Calculated properties

At the CAM-B3LYP level, AuBr₄Tl (space group C2/m) shows a computed band gap of 4.1 eV.
At the r2SCAN meta-GGA level, AsC₂SeZr₄ (space group P6̄m2) shows a density of 6.831 g/cm³, a mean distance to the nearest neighbour of 2.458 Å, a lattice constant a of 3.480 Å, a lattice constant c of 12.58 Å and a mean distance from the Zr site to its 3 nearest neighbours of 2.357 Å.
According to WC, MgZn₂Zr (space group P4/mmm) has a density of states within about 0.2 eV of the Fermi level of 0.526 states/eV per atom and a mean Fermi velocity of 5.060 10⁵ m/s.
At the DFT (PBEsol) level, CaSb₂SnZn (space group Cmc2₁) (remark: without LO-TO splitting) shows a highest zone-center phonon of 161 cm⁻¹.
At the PET-OMat-S (machine-learned potential) level, BaSnTe (space group P6̄m2) shows a lowest optical phonon at the zone centre (negative if imaginary) of 42.77 cm⁻¹.
At the HSE06 hybrid DFT level, Ge3S5Se (space group R3) shows a computed band gap of 1.2 eV.
At the HSE06+D3(BJ) level, H₂I₅In (space group P1) shows a computed band gap of 3.3 eV.
According to r2SCAN+D3(BJ)-ATM, F₆NaRh (space group R3̄) has a formation energy of -2.0 eV per atom.
At the r2SCAN meta-GGA level, Al7P2Sb5 (space group R3m) shows an electron effective mass of 0.18 electron masses.
According to GW (G₀W₀@HSE06), calcite CCaO₃ (+1.5% (101̄0) biaxial strain) has a computed band gap of 8.6 eV.
According to DFT (PBEsol), CdHgSe₃Zn (space group Cc) (+1% axial strain in the [010] direction) has an energy relative to the unstrained cell of 0.424 meV/atom and a uniaxial stress, positive in tension of 0.517 GPa.
At the SG4 level, MoTa₃W₂ (space group P4/mmm) (remark: without LO-TO splitting) shows a highest zone-center phonon of 230 cm⁻¹.
At the EAM (force field) level, Ta3W5 (space group Cmmm) shows a shear modulus (Hill average) of 116.8 GPa, a Young's modulus (Hill average) of 304.7 GPa, a Poisson's ratio (Hill average) of 0.305, a longitudinal speed of sound in a polycrystal of 4.758 km/s, a transverse speed of sound in a polycrystal of 2.522 km/s and an elastic Debye temperature of 329.4 K.
At the r2SCAN meta-GGA level, AsCsGaH (space group P3m1) (remark: doubtful: two programs disagree under PBEsol) shows a hole mass (harmonic mean over directions) of 0.232 m_e.
At the r2SCAN+SOC level, In2Al2SbAs3 (space group P-4m2) (+1.5% uniaxial strain along [001], other dimensions held) shows an energy relative to the unstrained cell of 1.654 meV/atom and a uniaxial stress, positive in tension of 1.305 GPa.
At the DFT (PBEsol) level, AlB₄Ti (space group P6/mmm) (superlattice with 2/2 periodicity) shows a volume of 8 Å³ per atom.
At the MACE-MPA-0 (machine-learned potential) level, AgBaGe₃ (space group I4mm) shows an elastic constant C44 of 25.68 GPa, a Poisson's ratio (Hill average) of 0.341, a longitudinal speed of sound in a polycrystal of 3.489 km/s, a transverse speed of sound in a polycrystal of 1.713 km/s and an elastic Debye temperature of 199.0 K.
At the Stillinger-Weber (force field) level, Cd₃HgS₂Te₂ (space group P3m1) (+2% axial strain in the [0001] direction) shows a volume of 29 Å³ per atom.
According to r2SCAN meta-GGA, Mo₂NbO₆Ti (space group R3) has a magnetic moment of 0.3 μB per atom.
At the r2SCAN meta-GGA level, Li₃NbO₄ (space group I4/mmm) (remark: without LO-TO splitting) shows a highest zone-center phonon of 697 cm⁻¹.
At the DFT-LDA level, MoTi₅ (space group P3̄m1) shows a formation energy of 0.0 eV per atom.
At the DFT (PBEsol) level, MoP₃SiTa₃ (space group Amm2) shows a formation energy of -0.8 eV per atom.
At the evGW0@r2SCAN level, TaBiV2O10 (space group Amm2) shows a computed smallest direct gap of 2.669 eV.
According to r2SCAN meta-GGA, BaAuInGa2 (space group Imm2) has a density of states within about 0.2 eV of the Fermi level of 0.376 states/eV per atom, a Drude plasma energy (mean over directions) of 5.262 eV and a resistivity times mean free path, ρλ (mean over directions) of 14.74 10⁻¹⁶ Ω m².